Ba2SrTi3O9 [P3m1] by DFT-LDA (remark: doubtful: it includes the strain energy of another functional's geometry) => heat of formation -3.46 eV atom⁻¹
MoSeTe [P6_3mc] by MACE-MPA-0+D3(BJ) (machine-learned potential) => heat of formation -0.47 eV atom⁻¹
ordered In0.5Al0.5Sb [P-4m2] by BLYP => heat of formation -0.30 eV atom⁻¹
Au2AgCu [Fm-3m] by PET-OMat-S (machine-learned potential) => heat of formation -0.01 eV atom⁻¹